Q: What does PBEsol give for the (001) face of FePdSb$_4$ [No. 14] (12.8 Å thin film)?
A: The DOS within ~0.2 eV of E$_F$ is 0.549 states/eV per atom.

Task: estimate the HSEsol result for the (10$\bar{1}$0) face of Ca$_2$Pd$_6$As$_3$ [No. 189] (6.3 Å thin film) (remark: doubtful: it includes the strain energy of another functional's geometry).
Answer: γ$_{surf}$ 1.07 J/m²

Q: What does PBEsol give for the (110) face of MgAgAs-type TmAuSn (4.7 Å thin film)?
A: The magnetic moment is 0.47 μB per atom.

Task: estimate the OFR2 result for Sc$_4$WRu$_5$ [No. 123].
Answer: DOS within ~0.2 eV of E$_F$ 0.595 states/eV per atom

Q: What does r²SCAN+rVV10 give for Al substituting for Sn in a sheet of SnAt2 (1 in 12)?
A: The calculated largest E$_g$ near the Fermi energy is 0.932 eV and the calculated E$_{gap}$ (HOMO-LUMO) is 0.706 eV.

Q: What does LDA give for Ru incorporated on the Zn sublattice (RuZn) in kesterite CZGeS [No. 82] (1-in-4 replacement) (remark: doubtful: it includes the strain energy of another functional's geometry)?
A: The energy of substitution is 2.72 eV.

Task: estimate the HSEsol+SOC result for the (10$\bar{1}$0) face of Zr$_2$PdAl$_3$ [No. 194] (4.6 Å thin film) (remark: doubtful: it includes the strain energy of another functional's geometry).
Answer: γ$_{surf}$ 1.96 J/m²

Task: estimate the PBEsol result for W incorporated on the Mo sublattice (WMo) (14-fold site) in Mo$_4$Cr$_3$ [No. 65] (1-in-16 replacement).
Answer: DOS within ~0.4 eV of E$_F$ 0.972 states/eV per atom

Task: estimate the PBEsol result for Cu incorporated on the Ni sublattice (CuNi) in FeNiAl$_2$ [No. 123] (1-in-8 replacement).
Answer: DOS within ~0.4 eV of E$_F$ 0.625 states/eV per atom

Q: What does HSE06 give for Ga$_2$Al$_3$P$_3$Sb$_2$ [No. 44]?
A: The calculated largest E$_g$ near the Fermi energy is 1.475 eV and the calculated E$_{gap}$ (HOMO-LUMO) is 1.475 eV.

Task: estimate the r²SCAN+D3(BJ)-ATM result for Ba$_2$PtInO$_6$ [No. 225].
Answer: DOS within ~0.4 eV of E$_F$ 0.574 states/eV per atom

Task: estimate the PBEsol result for Pt substituting for In (site 1 of 2) in bixbyite In2O3 [Ia-3] (1 in 16).
Answer: calculated largest E$_g$ near the Fermi energy 0.588 eV and calculated E$_{gap}$ (HOMO-LUMO) 0.000 eV
In experiments on undoped In2O3 (cubic, Ia-3), the band gap is 2.8 eV (direct).

Task: estimate the PBEsol result for Pb$_3$Sn$_2$HgSe$_6$ [No. 2].
Answer: unit cell dimension a 4.237 Å, b 8.441 Å and lattice constant c 9.464 Å

Task: estimate the HSE06 result for MgZn$_5$STe$_3$Se$_2$ [No. 6].
Answer: calculated energy band gap 1.97 eV

Q: What does PBEsol give for NaNiSO$_4$F [No. 15] (remark: not the ground state; doubtful)?
A: The calculated largest E$_g$ near the Fermi energy is 1.627 eV.

Q: What does WC give for the (110) face of GaSn$_2$Bi [No. 122] (9.1 Å thin film)?
A: The vacuum work function is 4.04 eV.